Computed values

In$_2$AuCu$_2$ (space group P3m1, #156) by PET-OMat-S (machine-learned potential) => ΔH$_f$ -0.1 eV per atom
NiCo$_3$Mn (space group R3m, #160), under 4 GPa pressure by r²SCAN => computed band-gap energy 0.0 eV
MoV$_3$O$_6$ (space group R3, #146) by r2SCAN+rVV10 (remark: doubtful) => density of electronic states g(E) within roughly 0.2 eV on either side of the Fermi level 0.410 states/eV per atom, spin polarization near the Fermi level 86.00 %, maximum atom-resolved spin moment 1.626 Bohr magnetons
open-framework elemental silicon (Si24), +1.5% (100) biaxial strain by spline MEAM (force field) => energy relative to the unstrained structure 6.556 meV per atom, half-trace of the in-plane stress tensor (compression negative) 3.119 GPa
ZnSrNF (space group P4/nmm, #129) by SevenNet-0+D3(BJ) (machine-learned potential) => wavenumber of the lowest-lying optical phonon at the Brillouin zone centre (negative if imaginary) 53.20 cm^-1
Pt$_4$GeSi$_3$ (space group Pm, #6), uniaxially strained by +1% along [010] by GGA-PBE => first-shell Pt bond distance (max.) 3.037 Å, average lateral strain -0.373 %
GeSiN$_2$ (space group P-6m2, #187) by optB88-vdW (remark: doubtful: it includes the strain energy of another functional's geometry) => ΔH$_f$ 0.2 eV per atom
TiCo2Ni (space group P4/mmm), -1.6% biaxial strain in the (100) plane by r²SCAN (remark: doubtful) => density of electronic states g(E) within roughly 0.2 eV on either side of the Fermi level 0.640 states/eV per atom, Fermi velocity averaged over the Fermi surface 2.862 10⁵ m/s, spin polarization near the Fermi level -86.32 %, maximum atom-resolved spin moment 1.245 Bohr magnetons